Simulation summary

charge-compensated Mg-doped tetragonal HfO₂ (P42/nmc) with Mg on 3.12% of cation sites and vacancies on 1.56% of O sites, film constrained in plane to the (001) net of the polar phase, biaxially strained by 0%, own lowest-energy orientation, alloy modeled by one Hf₃₁MgO₆₃ SQS / DFT (LDA) (remark: not checked against measurements; the tetragonal cell is distorted, and is tetragonal only on average) / theoretical energy gap (counting any defect levels) 4.08 eV
InGaZnO₄ (indium gallium zinc oxide) (P2/m, No. 10), fluorine interstitial (Fᵢ), Ga and Zn ordered in rows, charge +2, spin 3/2, about Cs symmetry, nucleus: F with 1 Ga at 1.92 Å and 2 Zn at 1.99 to 2.00 Å, part of the defect, 4.45 Å from the atom with the most spin / r2SCAN on HSE06 geometries (remark: in a test radical the isotropic part was over 25% off the all-electron value) / a_iso(¹⁹F) 6.62 MHz / ¹⁹F dipolar hyperfine coupling T (A∥ = A_iso + 2T) -15.2 MHz
deprotonation of [MoO₂(C₂H₃O₂)(OH)(H₂O)₂] in water to give [MoO₃(C₂H₃O₂)(H₂O)]⁻, H₂O and H⁺, ligand, in any protonation state: acetate / r2SCAN-D4/SMD//B3LYP-D4 with 12 explicit outer waters (remark: the same calculation in ωB97M-V/SMD missed its lab check; the method's mean absolute error on like measurements is 2.6 log units) / acidity constant pK_a at 25 °C 3.0
Rh (Fm-3m), free-standing 0.43 nm diameter [111] nanowire, 7 atoms per repeat / PBEsol on rescaled r2SCAN geometries (remark: not checked against measurements) / formation energy per atom relative to the parent bulk crystal at 0 K 2.429 eV per atom / excess energy normalized by the nominal surface area at 0 K 3.09 J m-2
alpha-quartz SiO₂, Crᵢ migration, path: the lowest for long-range travel along one line, charge 0 / DFT-PBEsol (remark: a rival form or path lies close; not checked against measurements) / migration volume ΔVm = ∂Em/∂P -12.8 Å^3
an isolated pair of neutral He and La atoms, lowest electronic state found, the interaction energy over the bare nuclei's repulsion / scalar-relativistic r2SCAN (remark: not checked against measurements; r2SCAN's free La atom has a configuration that isn't the lowest in CCSD(T)) / V(r)/[Z₁Z₂e²/(4πε₀r)] at a separation of 3.25 Å 0.000110
ordered inverse spinel Zn₂SnO₄ (P4₁22, No. 91), substitutional silver on the tin site (Ag_Sn) / DFT-r2SCAN (remark: the spin is unsure) / unpaired electron number in the q = +1 state 0.0 / unpaired electron number in the q = 0 state 1 / unpaired electron number in the q = -1 state 2 / unpaired electron number in the q = -2 state 1 / Ag local moment for q = 0 (PAW sphere) 0.29 μB / Ag local moment for q = -1 (PAW sphere) 0.71 μB
gaseous InMe3(OMe2), name: (dimethyl ether)trimethylindium / ωB97M-V//ωB97X-D3(BJ) (remark: not checked against measurements) / vertical ionization energy 8.55 eV / first adiabatic ionization energy 7.46 eV
β-Si₃N₄(0001) termination carrying 6.0 NH₂ + 6.0 NH per nm², surface N atom (bonded to H and Si, and to Hf of the adsorbate; 0.1 Å above the adsorbate-free surface's top heavy atom; one of 2 alike) beside the adsorbed product of the step N-H* + N-Hf(NMe2)3* → (N)2Hf(NMe2)2* + HNMe2 (earlier: Hf(NMe2)4 binds at N-H and loses NMe2 as HNMe2), areal coverage of 0.67 per square nanometer / r2SCAN ΔSCF on r2SCAN+rVV10 geometries (remark: its lab check passed, but had no case like this; the product may have lower forms) / nitrogen 1s ionisation energy referred to the adsorbate-free surface's vacuum level after calibration against a single measured line 400.61 eV / EB(N 1s) − EB(substrate N 1s) 0.19 eV / N 1s core-level shift excluding final-state screening, relative to the same line of the substrate 0.08 eV / final-state component of the N 1s CLS (referenced to the substrate line) 0.11 eV
gas-phase ion-pair formation e⁻ + NiCl2(OMe2) → NiCl2⁻ + Me2O⁺ + e⁻ / ωB97M-V//ωB97X-D3(BJ) (remark: not checked against measurements) / 0 K thermochemical limit for the reaction 7.68 eV
first transition state in the aqueous cleavage of the Si-N bond of Si(NHSiH3)2(OH)-NHSiH3 (a cluster model of silicon nitride) by two HF, 3 further explicit waters, etchant at 1 mol/L, its parts already together, associative path; at this point: Si-F forms and H transfer / B3LYP-D4/C-PCM / silicon–nitrogen separation along the bond to the leaving group 1.843 Å / modulus of the imaginary frequency ωi 44 cm^-1 / Si-F distance (forming bond) 2.508 Å / entering group–reaction centre–leaving group angle 76 degrees
OsAl (Pm-3m), Os on Al's site / DFT-r2SCAN (remark: it's magnetic in only some functionals) / relaxation volume in a 216-site supercell 3.2 Å^3 / distance from the point-defect atom to the closest osmium atom 2.61 Å / Q_Bader(Os), defect atom 0.02 e / local magnetic moment of the Os defect atom, positive when parallel to the cell's total moment 1.17 μB